Calculated properties

Crystal & Symmetry & Case & Functional & Remark & Result & measured \\
\hline
cubic aluminum phosphide & - & under 1 GPa & PBE & - & hole mass (harmonic mean over directions) 0.354 m_e & - \\
cubic diamond (carbon) & - & +1.6% axial strain along [001] at fixed cross-section & GFN1-xTB (tight binding) & - & hole mass (harmonic mean over directions) 0.425 m_e; energy relative to the unstrained cell 4.669 meV/atom; uniaxial stress, positive in tension 16.69 GPa & unstrained C (diamond, Fd-3m): hole mass 0.75 m_e (Hall effective mass) \\
CsCaH3 & Pm-3m & - & PBE & doubtful & hole mass (harmonic mean over directions) 0.926 m_e & - \\
Rb$_3$AgBr$_4$ & Pm$\bar{3}$m & - & PBEsol & doubtful & hole mass (harmonic mean over directions) 0.988 m_e & - \\